MnScTi4Se12 [P-31m] / r2SCAN+rVV10 (remark: the magnetic order is undecided) / net spin moment 0.00 μB/atom
CoGaMn [P-3m1, trigonal], (0001) surface / r2SCAN meta-GGA / workfunction 3.67 eV